DFT results

At the r2SCAN with spin–orbit coupling level, holes in the valence band of triclinic RbAu(SO4)2 (P-1, #2) shows a Seebeck coefficient at room temperature and a carrier concentration of 1e+18 cm⁻³ of 675 μV/K, a Seebeck coefficient at room temperature and a carrier concentration of 1e+19 cm⁻³ of 477 μV/K, a Seebeck coefficient at room temperature and a carrier concentration of 1e+20 cm⁻³ of 283 μV/K and a Seebeck coefficient at room temperature and a carrier concentration of 1e+21 cm⁻³ of 110 μV/K.

At the r2SCAN+rVV10 level, orthorhombic indium chloride (InCl) (Cmcm, #63) shows a dω/dP of the highest-frequency phonon of 8.0 cm-1/GPa, a mode Grüneisen parameter of the highest-frequency phonon of 1.10, a γ_min for phonon modes with ω ≥ 50 cm-1 of -0.1 and a B of 20 GPa.

According to r2SCAN meta-GGA, Ba3Er2Cu2PtO10 (C2/m) has a square root of the a-axis mean-square displacement of Ba at 298 K of 0.074 Å, a u_rms(Ba) along b at 298 K of 0.079 Å, a √⟨u_c²⟩ of Ba at 298 K of 0.098 Å, a square root of the a-axis mean-square displacement of Er at 298 K of 0.065 Å, a u_rms(Er) along b at 298 K of 0.064 Å and a √⟨u_c²⟩ of Er at 298 K of 0.064 Å.

At the r2SCAN+U level, BiCoRuO6 (P312) shows a computed band gap in the presence of spin-orbit coupling of 0.00 eV.

At the r2SCAN+U level, Mn3Nb6O11 (P-3m1) shows a Mn root mean square displacement (1D RMSD) at 0 K of 0.043 Å, a Nb root mean square displacement (1D RMSD) at 0 K of 0.030 Å and an O root mean square displacement (1D RMSD) at 0 K of 0.053 Å.

At the r2SCAN with spin–orbit coupling level, electrons as charge carriers in monoclinic strontium zirconium vanadium oxide (SrZrV2O8) (C2/m, #12) shows a Seebeck coefficient at 900 K and a carrier concentration of 1e+18 cm⁻³ of -681 μV/K, a Seebeck coefficient at 900 K and a carrier concentration of 1e+19 cm⁻³ of -483 μV/K, a Seebeck coefficient at 900 K and a carrier concentration of 1e+20 cm⁻³ of -286 μV/K and a Seebeck coefficient at 900 K and a carrier concentration of 1e+21 cm⁻³ of -106 μV/K.

According to r2SCAN with spin–orbit coupling, electrons as charge carriers in tetragonal Ag2CdSiSe4 (I-42m, #121) (remark: The undoped crystal's own electrons and holes change the coefficient by 10 μV/K or more up to 10¹⁸ per cm³ at 900 K, and the second set's often at heavier doping and lower temperature too. Those values hang on the gap, and on giving electrons and holes the same relaxation time. r2SCAN usually makes a gap too narrow. HSE06 gives these bands a gap of 1.40 eV) has a Seebeck coefficient at 600 K and a carrier concentration of 1e+18 cm⁻³ of -325 μV/K, a Seebeck coefficient at 600 K and a carrier concentration of 1e+19 cm⁻³ of -148 μV/K and a Seebeck coefficient at 600 K and a carrier concentration of 1e+20 cm⁻³ of -48 μV/K.

At the HSE06 hybrid DFT level, CaMgNiH4 (P213) shows a high-frequency dielectric constant ε_∞ of 6.08, a refr. index of 2.46, a birefringence Δn of 0.000, a reflectance R (hν < E_g) of 0.179 and an α_e of 11.3 Å³ per formula unit.